[r²SCAN+rVV10] AlN(10-10), with one OH on each top Al and one H on each top N, band of the rock of CH3 bonded to Si (mixed with the antisymmetric Si-C stretch of CH3 bonded to Si; the lower in wavenumber of 2 such; 2 modes per cell) at the reacting site after the step O-H* + SiMe3(NMe2) → O-SiMe3* + HNMe2, 0.9 nm² cell (remark: the product may have lower forms): minimum harmonic wavenumber among the band's modes = 743 cm⁻¹, harmonic vibrational frequency of the band's highest mode = 758 cm⁻¹
[r²SCAN+rVV10] H-passivated Si(100)-2×1 surface made up of H–Si–Si–H dimers, band of the bend of SiH bonded to three Si (2 modes per cell) at the reacting site before the step Si-H* + B2H6 → Si-B2H5* + H2, slab model with a cell area of 1.2 nm²: minimum harmonic wavenumber among the band's modes = 613 cm⁻¹, harmonic vibrational frequency of the band's highest mode = 621 cm⁻¹
[r²SCAN+rVV10] α-cristobalite SiO2(101) surface with 4.9 single silanol groups per nm², band of the Hf-O stretch of O bonded to Hf and O (mixed with the bend of OH bonded to Hf and Si; 2 modes per cell) at the reacting site after the step O-HfCl3* + H2O2 → O-HfCl2(OOH)* + HCl (earlier: HfCl4 binds at O-H and loses Cl as HCl), slab model with a cell area of 1.6 nm² (remark: such values missed their lab check in r2SCAN+rVV10; the product may have lower forms; less sure, as it couples to atoms that were held): minimum harmonic wavenumber among the band's modes = 513 cm⁻¹, harmonic vibrational frequency of the band's highest mode = 531 cm⁻¹
[r²SCAN+rVV10] hydroxylated wurtzite ZnO(0001), with 5.6 bridging OH per nm², band of the Zn-O stretch of O bonded to Mo and Zn (2 modes per cell) at the reacting site after the step O-H* + MoO2Cl2 → O-MoO2Cl* + HCl, 1.1 nm² cell (remark: such values missed their lab check in r2SCAN+rVV10; the slab has an unscreened polarization field; the product may have lower forms): minimum harmonic wavenumber among the band's modes = 419 cm⁻¹, harmonic vibrational frequency of the band's highest mode = 432 cm⁻¹, vibrational wavenumber (harmonic, probing field normal to the surface) = 430 cm⁻¹, IR frequency in the harmonic approximation, with the E-field along the surface = 421 cm⁻¹
[r²SCAN+rVV10] clean Mo(110) surface, band of the antisymmetric C-H stretch of CH3 bonded to Si (2 modes per cell) at the reacting site after the step SiHMe3 → SiMe3* + H*, slab model with a cell area of 1.1 nm² (remark: such values missed their lab check in r2SCAN+rVV10; the product may have lower forms): minimum harmonic wavenumber among the band's modes = 3084 cm⁻¹, harmonic vibrational frequency of the band's highest mode = 3113 cm⁻¹
[r²SCAN+rVV10] clean Rh(111) surface, band of the bend of CH bonded to two C and Ru (the 6th highest in wavenumber of 6 such; 3 modes per cell) at the reacting site after the step RuCp2 → Ru(C5H5)* + C5H5*, slab model with a cell area of 1.0 nm² (remark: such values missed their lab check in r2SCAN+rVV10; the product may have lower forms): minimum harmonic wavenumber among the band's modes = 785 cm⁻¹, harmonic vibrational frequency of the band's highest mode = 808 cm⁻¹
[r²SCAN+rVV10] clean Ru(0001) surface, band of the symmetric C-H stretch of CH3 bonded to N (4 modes per cell) at the reacting site after the step Ti(NMe2)4 → Ti(NMe2)3* + NMe2*, slab model with a cell area of 1.0 nm² (remark: such values missed their lab check in r2SCAN+rVV10; the product may have lower forms): minimum harmonic wavenumber among the band's modes = 2884 cm⁻¹, harmonic vibrational frequency of the band's highest mode = 2916 cm⁻¹
[r²SCAN+rVV10] HfO2(-111) (monoclinic, hydroxylated, terminal OH 2.3/nm², bridging OH 2.3/nm²), band of the rock of CH3 bonded to In (the lower in wavenumber of 2 such; 2 modes per cell) at the reacting site after the step O-H* + InMe3 → O-InMe2* + CH4, slab model with a cell area of 1.3 nm² (remark: such values missed their lab check in r2SCAN+rVV10; noisy force constants; the product may have lower forms): minimum harmonic wavenumber among the band's modes = 657 cm⁻¹, harmonic vibrational frequency of the band's highest mode = 670 cm⁻¹
[r²SCAN+rVV10] clean β-Si3N4(0001) surface, band of the rock of CH3 bonded to N (mixed with the rock of CH3 bonded to C; the 3rd highest in wavenumber of 3 such; 2 modes per cell) at the reacting site after the step Hf(NEtMe)4 → Hf(NEtMe)3* + NEtMe*, slab model with a cell area of 1.5 nm² (remark: such values missed their lab check in r2SCAN+rVV10; the product may have lower forms): minimum harmonic wavenumber among the band's modes = 1066 cm⁻¹, harmonic vibrational frequency of the band's highest mode = 1095 cm⁻¹
[r²SCAN+rVV10] bare W(110), band of the C-H stretch of CH3 bonded to N (the higher in wavenumber of 2 such; 2 modes per cell) at the reacting site after the step SiMe3(NMe2) → SiMe3* + NMe2*, 1.1 nm² cell (remark: such values missed their lab check in r2SCAN+rVV10; the product may have lower forms): minimum harmonic wavenumber among the band's modes = 2972 cm⁻¹, harmonic vibrational frequency of the band's highest mode = 2977 cm⁻¹
[r²SCAN+rVV10] clean Ag(111) surface, band of the rock of CH3 bonded to Si (mixed with the antisymmetric Si-C stretch of CH3 bonded to Si; the 2nd highest in wavenumber of 3 such; 2 modes per cell) at the reacting site after the step SiMe3(NMe2) → SiMe3* + NMe2*, slab model with a cell area of 1.2 nm² (remark: such values missed their lab check in r2SCAN+rVV10; the product may have lower forms): minimum harmonic wavenumber among the band's modes = 723 cm⁻¹, harmonic vibrational frequency of the band's highest mode = 732 cm⁻¹
[r²SCAN+rVV10] bare α-Al2O3(0001), band of the umbrella of CH3 bonded to Si (3 modes per cell) at the reacting site after the step SiMe3Cl → SiMe3* + Cl*, 1.4 nm² cell (remark: such values missed their lab check in r2SCAN+rVV10; other bonds also changed, which the equation doesn't show; the product may have lower forms): minimum harmonic wavenumber among the band's modes = 1253 cm⁻¹, harmonic vibrational frequency of the band's highest mode = 1280 cm⁻¹, vibrational wavenumber (harmonic, probing field normal to the surface) = 1271 cm⁻¹, IR frequency in the harmonic approximation, with the E-field along the surface = 1260 cm⁻¹
[r²SCAN+rVV10] TiN(111) terminated by a full monolayer of NH on the next-layer N sites, band of the bend of NH bonded to three Ti (mixed with the symmetric Ti-N stretch of NH bonded to three Ti; Ti-N stretch of NH bonded to three Ti; the 2nd highest in wavenumber of 3 such; 10 modes per cell), slab model with a cell area of 0.9 nm² (remark: such values missed their lab check in r2SCAN+rVV10; an idealized termination; less sure, as it couples to atoms that were held): minimum harmonic wavenumber among the band's modes = 620 cm⁻¹, harmonic vibrational frequency of the band's highest mode = 647 cm⁻¹